{"formula": "ScGe₂(010) on top of NbP(001)", "xc": "r2SCAN+rVV10", "remark": "the work of separation and contact potential missed their lab checks", "work of separation per unit area [J/m^2]": 2.65, "contact potential difference [eV]": 0.54}
{"formula": "tetragonal Au₆CrCu", "sg": "P4/mmm", "xc": "r2SCAN with spin–orbit coupling", "m_orb(Cr) for M ∥ c [Bohr magnetons]": -0.030, "orbital magnetic moment of chromium with spins along the a axis [Bohr magnetons]": -0.028}
{"formula": "InP(100)/MgSiAs₂(001) heterojunction, fit 2", "xc": "r2SCAN+rVV10", "remark": "not checked against measurements", "valence band lineup (InP measured from MgSiAs₂) [eV]": -0.05}
{"formula": "Lu3Os", "sg": "Pnma", "case": "189Os Mössbauer spectrum", "xc": "r²SCAN", "Mössbauer quadrupole coupling of osmium [mm/s]": 8.75, "main component Vzz of the EFG tensor at Os [×10²¹ V/m²]": 12.3, "ηQ(Os)": 0.30}
{"formula": "trigonal O₆PdSrW", "sg": "P312", "xc": "r²SCAN", "root-mean-square displacement of oxygen along the c axis at 298 K [angstrom]": 0.101, "u_rms,⊥c(O, 298 K) [angstrom]": 0.091}
{"formula": "cubic perovskite cesium calcium tribromide", "case": "conduction-band electrons", "xc": "HSE06 with spin–orbit coupling", "(S²σ/τ)_max at T = 300 K subject to abs(S) ≥ 100 μV/K [×10¹⁰ W/(m K² s)]": 2.4}
{"formula": "triclinic Br₁₀IrLa₆", "sg": "P-1", "xc": "r2SCAN+rVV10", "m* of holes at 10° from the c-axis [mₑ]": 1.1, "valence-band hole effective mass at an angle of 14° to a [mₑ]": 2.4, "effective hole mass at 16 degrees from the direction perpendicular to the a–c plane [mₑ]": 5.1}
{"formula": "triclinic Cl₈Hg₂RbTl", "sg": "P-1", "xc": "r2SCAN+rVV10", "main component Vzz of the EFG tensor at Hg [×10²¹ V/m²]": -46.3, "ηQ(Hg)": 0.37, "abs(CQ) for Hg [MHz]": 434, "highest Hg NQR frequency [MHz]": 222}
{"formula": "tetragonal FeNiPd", "sg": "I4mm", "xc": "r2SCAN with spin–orbit coupling", "m_orb(Fe) for M ∥ c [Bohr magnetons]": 0.056, "m_orb(Pd) for M ∥ c [Bohr magnetons]": 0.027, "orbital magnetic moment of iron with spins along the a axis [Bohr magnetons]": 0.053, "orbital magnetic moment of palladium with spins along the a axis [Bohr magnetons]": 0.027}
{"formula": "rhombohedral CaNiPt₂", "sg": "R-3m", "xc": "r²SCAN", "Curie–Weiss θ [K]": -15}
{"formula": "MgAgAu", "sg": "Cmcm", "xc": "r²SCAN", "main component Vzz of the EFG tensor at Au [×10²¹ V/m²]": -11.1, "ηQ(Au)": 0.97, "abs(CQ) for Au [MHz]": 146, "highest Au NQR frequency [MHz]": 83.8}
{"formula": "ErSi/InAlP₂(001)", "xc": "r2SCAN with HSE06 band edges", "remark": "this method failed a lab check: a barrier's change between two contacts on one III–V crystal; this method failed a lab check: a barrier's change between two nitrides or other such compounds on Si or Ge; 4f levels left out", "ΦBn [eV]": 0.95, "ΦBp [eV]": 1.28}
{"formula": "KMnF3", "sg": "I4/mcm", "xc": "r2SCAN with spin–orbit coupling", "magnetocrystalline anisotropy coefficient [MJ/m³]": 0.0019}
{"formula": "monoclinic F₆InO₂W₂", "sg": "Cm", "xc": "r2SCAN+U", "bare plasma frequency ωpl [eV]": 2.60, "rms Fermi velocity ⟨v_F²⟩^(1/2) [×10⁵ m/s]": 7.80, "bulk resistivity × electron mean free path [×10⁻¹⁶ Ω m²]": 57.1, "ħω_p,min [eV]": 0.02, "maximum plasma frequency [eV]": 4.50, "ρλ along the most favorable axis [×10⁻¹⁶ Ω m²]": 19.0}
{"formula": "suolunite (Ca₂Si₂O₅(OH)₂·H₂O)", "case": "T/K = 300", "xc": "r²SCAN", "50% quantile of the κL-weighted phonon frequency distribution for a 100 nm grain size [cm⁻¹]": 78}
{"formula": "FeOCl-type titanium nitride bromide", "case": "C substitutional on N, assuming phase equilibrium with the bulk decomposition products", "xc": "r2SCAN+rVV10 with HSE06 band edges", "remark": "further charges may be stable", "formation energy at the VBM for charge state +3 [eV]": -0.12}
{"formula": "cubic Ca₆HfO₈", "sg": "Fm-3m", "case": "Co substitutional on Hf, at the allowed chemical potentials that minimize its formation energy", "xc": "r2SCAN with HSE06 band edges", "remark": "further charges may be stable", "formation energy with the Fermi level at midgap [eV]": 0.47}
{"formula": "rhombohedral Ca₃HgI₈", "sg": "R-3m", "xc": "r2SCAN+rVV10", "main component Vzz of the EFG tensor at Hg [×10²¹ V/m²]": -0.194, "ηQ(Hg)": 0.40}
{"formula": "LiNbO3-type magnesium titanium trioxide", "sg": "R3c", "case": "Ti interstitial, at the allowed chemical potentials that minimize its formation energy", "xc": "r2SCAN with HSE06 band edges", "remark": "further charges may be stable", "formation energy at the VBM for charge state +4 [eV]": -13.09}
{"formula": "hexagonal Fe₃Sn", "xc": "r2SCAN with spin–orbit coupling", "m_orb(Fe) for M ∥ c [Bohr magnetons]": 0.065, "orbital magnetic moment of iron with spins along the a axis [Bohr magnetons]": 0.061}
{"formula": "tetragonal BaGa₂IrPd", "sg": "P4/nmm", "xc": "r²SCAN", "main component Vzz of the EFG tensor at Ir [×10²¹ V/m²]": -12.2, "ηQ(Ir)": 0.00}
{"formula": "orthorhombic Al₁₀CaIr₂", "sg": "Cmcm", "case": "recoil-free γ-ray resonance absorption by iridium-193", "xc": "r²SCAN", "nuclear quadrupole splitting of Ir [mm/s]": 0.83, "main component Vzz of the EFG tensor at Ir [×10²¹ V/m²]": 5.27, "ηQ(Ir)": 0.33}
{"formula": "triclinic barium hexafluoroantimonate (BaSb₂F₁₂)", "sg": "P-1", "case": "conduction-band electrons", "xc": "r2SCAN with spin–orbit coupling", "S (300 K, doping 1e+21 cm⁻³) [μV K⁻¹]": -24}
{"formula": "rhombohedral MnRh₃Y₂", "sg": "R-3m", "xc": "r2SCAN with spin–orbit coupling", "magnetocrystalline anisotropy coefficient [MJ/m³]": 0.27, "MCA energy [meV per magnetic atom]": 0.18}
{"formula": "Y2Au5Al8Si2", "sg": "Cmmm", "xc": "r²SCAN", "ηQ(Si)": 0.56}
{"formula": "Cu2CdGeTe2S2", "sg": "C2", "case": "N on Te's site", "xc": "DD-RSH-CAM", "acceptor ionization energy (0/−) [eV]": 0.56, "E_CBM - E(0/−) [eV]": 0.79}
{"formula": "orthorhombic O₅RhSr₂Zn", "sg": "Cmc2₁", "xc": "r2SCAN shifted to the HSE06 gap", "589 nm absorption coefficient due to k-conserving transitions [per μm]": 5.5}
{"formula": "monoclinic C₃N₆Sm₂", "sg": "C2/m", "case": "T/K = 600", "xc": "r²SCAN", "κL [W m⁻¹ K⁻¹]": 4.3, "phonon thermal conductivity of the isotopically pure crystal [W m⁻¹ K⁻¹]": 4.4, "polycrystalline lattice thermal conductivity (100 nm grain size) [W m⁻¹ K⁻¹]": 3.5, "lattice contribution to the thermal diffusivity [mm²/s]": 1.7}
{"formula": "La(001) on LaScO3(010) (orthorhombic perovskite structure)", "xc": "r2SCAN+rVV10", "metal–substrate distance [angstrom]": 0.70}
{"formula": "double perovskite NdO₆Sr₂Ta", "case": "Nd monovacancy, at the allowed chemical potentials that minimize its formation energy", "xc": "r2SCAN with HSE06 band edges", "formation energy at the VBM for charge state +1 [eV]": 3.32}
{"formula": "MnVO4", "sg": "C2/m", "xc": "r2SCAN with spin–orbit coupling", "orbital moment μL of Mn for b-axis magnetisation [Bohr magnetons]": -0.003}
{"formula": "NbN/AlGaSb₂(001)", "xc": "r²SCAN", "interfacial energy [J/m^2]": 0.99}